Calculated properties

| Formula | Symmetry | Method | Remark | Total magnetic moment per atom [μB/atom] |
|---|---|---|---|---|
| Sc₃VH₈ | Pm3̄m, no. 221 | r²SCAN | - | 0.0 |
| AlHSe | I212121 | r²SCAN+rVV10 | - | 0.0 |
| V₄C₃ | C2/c, no. 15 | r²SCAN | - | 0.0 |
| LiFeCrO₄ | Pmn2₁, no. 31 | r²SCAN+U | - | 0.0 |
| IrTeCl | P2₁/m, no. 11 | r²SCAN+D4 | - | 0.0 |
| K₂CoO₂ | P2₁2₁2₁, no. 19 | r²SCAN | - | 0.0 |
| Li2SiO3 | Cmc21 | r²SCANh | - | 0.0 |
| LaGeO2N | P212121 | GGA-PBE | - | 0.0 |
| Cs₂PdBiP | Ama2, no. 40 | r²SCAN | - | 0.0 |
| ordered Rb₀.₂₅K₀.₇₅Cl | I4/m, no. 87 | r²SCAN+rVV10 | - | 0.0 |
| Pa₂Ti | R3̄m, no. 166 | optB86b-vdW | - | 0.0 |
| Sc₂Pd₂In | P4/mbm, no. 127 | r²SCAN | - | 0.0 |
| BaMo₃Sb₃ | P6₃/m, no. 176 | r²SCAN | - | 0.0 |
| ordered CsI₀.₂Br₀.₈ | C2/m, no. 12 | rev-vdW-DF2 | - | 0.0 |
| Ni4Si7B2 | P-42m | GGA-PBE | - | 0.0 |
| Ni₅BSe₂ | I4/mcm, no. 140 | GGA-PBE | - | 0.0 |
| La₅Sn₃ | I4/mcm, no. 140 | GGA-PBE | - | 0.1 |
| CsPO3 | P21 | r²SCAN+rVV10 | - | 0.0 |
| MgZn2V3O8 | P-1 | r²SCAN+U | - | 0.0 |
| TlBr | P2₁2₁2₁, no. 19 | r²SCAN+rVV10 | - | 0.0 |
| MgFe₂Cr₃O₈ | R3̄m, no. 166 | PBE+U | - | 0.0 |
| GdU₂O₅F | Imm2, no. 44 | r²SCAN | - | 0.3 |
| VGa | Pmma | r²SCAN | - | 0.0 |
| NaLiBeCl4 | Ama2 | GGA-PBE | - | 0.0 |
| Ag2Mo2O7 | P-1 | r²SCANh | - | 0.0 |
| BiRhTe₃ | Pnma, no. 62 | GGA-PBE | - | 0.0 |
| Ta2Co3Ir | P-3m1 | GGA-PBE | - | 0.0 |
| Li₂AuSb | F4̄3m, no. 216 | r²SCAN+rVV10 | - | 0.0 |
| YAgTe2 | R-3m | HSEsol | - | 0.0 |
| NbHTe₂ | P6₃/mmc, no. 194 | r²SCAN+rVV10 | - | 0.0 |
| MoBe₄C₃ | R3̄m, no. 166 | r²SCAN | - | 0.0 |
| Li₅Co₂F₁₂ | C2, no. 5 | r²SCAN+U | the magnetic order is undecided | 0.3 |